LaFe4P12 [Im-3, no. 204], neutral P vacancy defect (Vac_P), 34-atom supercell by rev-vdW-DF2 -> DOS within ~0.4 eV of EF 0.245 states/eV per atom
ordered In0.6Al0.4P0.6As0.4 (11-20) surface [R3m, no. 160], d_slab = 6.2 Å by GGA-PBE -> calculated min. direct gap 0.716 eV
BeCdSSe [R3m], (11-20) surface, 5.8 Å film by TPSS -> calculated band gap 2.40 eV
4H-silver (0001) surface, d_slab = 7.0 Å by r2SCAN+D3(BJ) -> work function Φ 4.55 eV [experiment: Ag (fcc, Fm-3m): work function 4.26 eV]
RhO2 [P42/mnm], (001) surface, 4.6 Å film by GGA-PBEsol -> work function Φ 5.35 eV
xenotime yttrium phosphate by GGA-PBE -> ΔEf -3.06 eV atom⁻¹
epsilon-titanium hydride (101) surface [I4/mmm, no. 139], d_slab = 7.6 Å by PET-MAD-S 1.6 (machine-learned potential) -> surface energy per unit area 1.11 J/m^2
ordered H2Mg0.5Cd0.5O2 [C2/m, no. 12] by PBE+D3(BJ) -> average distance from Cd to its 6 nearest neighbors 2.316 Å, average distance from Mg to its 6 nearest neighbors 2.126 Å
phase III potassium nitrate, Na substituting for K (Na_K), 1 in every 7 substituted by GGA-PBE -> substitutional energy 0.57 eV
rocksalt aluminum arsenide, neutral As vacancy defect (Vac_As), 54-atom supercell by vdW-DF-cx (remark: doubtful) -> DOS within ~0.4 eV of EF 0.282 states/eV per atom
cesium oxide (11-20) surface [R-3m, no. 166], d_slab = 10.7 Å by DFT-LDA -> surface energy per unit area 0.43 J/m^2
Sr2ScNbO6 [P4/mmm, no. 123] by MACE-MPA-0 (machine-learned potential) -> mean atomic volume 13.8 A^3/atom